DFT results

Zr2TiAu (P4/mmm, no. 123) was studied in SG4, where its density of electronic states g(E) within roughly 0.4 eV on either side of the Fermi level equals 0.926 states/eV per atom.